First-principles data

Calculations on GaCa₂GeAs [P2₁/m] with PET-OMAD-S (machine-learned potential) yield an atomic volume of 25.1 Å³/atom. With DFT-r2SCAN, we obtain for the point defect Na_Ag in AgTi₂ [I4/mmm] (1 of 9 replaced) a DOS within ~0.4 eV of E_F of 0.788 states/eV per atom. Calculations on Nb₂FeTeS₅ [Cm] with MACE-MPA-0 (machine-learned potential) (remark: doubtful: it includes the strain energy of another functional's geometry) yield a mixing enthalpy with respect to C2/m FeNb₂S₆ and C2/m FeNb₂Te₆ of -7.212 meV per atom. Calculations on NiY₂BaO₅ (100) [Immm] (3.7-Å-thick slab) with DFT-PBEsol (remark: not the ground state) yield a net magnetic moment μ of 0.22 Bohr magnetons per atom. With DFT-PBEsol, we obtain for the neutral point defect V_In in AlInHg₂Cl₄ [Cm] (32 atoms per supercell) a calculated largest energy gap near the Fermi level of 1.051 eV and a calculated energy of the lowest unoccupied state relative to the highest occupied state of 0.000 eV. With DFT-PBEsol, we obtain for the (110) surface of Hf4CuZn [P4/mmm] (6.7 Å film) a surface energy of 2.08 J/m². With DFT-HSE06, we obtain for Al₃RhHf₂ [R-3m] a formation energy from the elements of -0.78 eV/atom. Calculations on the neutral point defect S_Cr in AgCr₂S₄ [I4₁/amd] (28 atoms per supercell) with DFT-PBEsol yield a DOS within ~0.4 eV of E_F of 0.362 states/eV per atom, a spin polarisation near the Fermi level of 77.42 %, a net spin magnetic moment per cell of 18.06 μB and a largest single-site spin moment (m_max) of 2.646 μB. Calculations on a freestanding sheet of LiSO₃F [C2/m] (2-layer slab) with mBEEF yield an electron affinity of 1.80 eV. Calculations on a (100) film of Cu8Al (about 8 Å thick ({110} on the underlying cubic axes), with Co for the outermost Cu) with SOGGA yield a DOS within ~0.2 eV of E_F of 1.144 states/eV per atom, a spin polarisation near the Fermi level of -69.02 % and a largest single-site spin moment (m_max) of 1.725 μB. Calculations on ReMnK₂F₁₂ [R-3m] with DFT-r2SCAN yield a formation energy from the elements of -2.62 eV/atom. With Stillinger-Weber (force field), we obtain for Cd2ZnS2Te [Imm2] (remark: without LO-TO splitting) a highest phonon wavenumber at q = 0 (without LO–TO splitting) of 423 cm^-1. With DFT-PBEsol, we obtain for Zn₄Cu₂La (101) [I4/mmm] (12.1-Å-thick slab) a DOS within ~0.2 eV of E_F of 0.495 states/eV per atom. With rev-vdW-DF2, we obtain for the neutral point defect V_N (site 6 of 6) in ZrHf₆CN₆ [R3m] (42 atoms per supercell) a DOS within ~0.4 eV of E_F of 0.285 states/eV per atom. Calculations on Zn₃SSeTe (100) [Imm2] (10.1-Å-thick slab) with r2SCAN+D3(BJ) yield a calculated min. direct gap of 2.004 eV. With DFT-r2SCAN, we obtain for a neutral Cd vacancy (site 2 of 2) in Mg3Cd2HgS6 [Cm] (36-atom cell) an average displacement of first-nearest-neighbor atoms away from the defect site of 0.012 Å and a largest displacement of a host atom of 0.141 Å. With DFT-r2SCAN, we obtain for RuFrF₆ (11-20) [R-3m] (4.1-Å-thick slab) an ionisation energy of 8.02 eV. With PET-OMat-S (machine-learned potential), we obtain for Pt₃RuY₄ (110) [P4/mmm] (12.1-Å-thick slab) a surface energy of 1.09 J/m². Calculations on the point defect O_F in MoLi₂NaF₆ [R-3] (1 of 24 replaced) with DFT-HSE06 yield a lattice parameter a of 5.331 Å, a c-axis length of 14.82 Å, a ⟨d_NN⟩ (dopant site, 4-fold coordination) of 2.075 Å and an atomic volume change ΔΩ/Ω_0 of -0.392 %. Calculations on the neutral point defect V_As in Pd₂Sc₅As [Fmmm] (32 atoms per supercell) with r2SCAN+SOC yield a DOS within ~0.4 eV of E_F of 0.876 states/eV per atom. Calculations on Cd substituting for Hf (14-fold site) in Hf3AlN [Cmcm] (1 in 18) with rev-vdW-DF2 yield a DOS within ~0.4 eV of E_F of 0.520 states/eV per atom. Calculations on the point defect Ag_In (5-fold site) in GaIn₃Mg₄Ba₂ [C222] (1 of 9 replaced) with DFT-HSE06 yield a substitutional energy of 0.35 eV. With DFT-r2SCAN, we obtain for InGa3N2As2 [R3m] a lowest zone-center optical phonon frequency (negative if imaginary) of 37.62 cm^-1. Calculations on the neutral point defect Oᵢ in AuPt₅Ca₆ [Immm] (24-atom supercell, referenced to the pure elements) with DFT (LDA) (remark: doubtful: it includes the strain energy of another functional's geometry) yield an E_f of -3.47 eV.